| crystal | symmetry | method | mean distance between the tin site and the 4 closest atoms [Å] |
|---|---|---|---|
| Sn$_7$Si | Cm, #8 | DFT (r2SCAN) | 2.799 |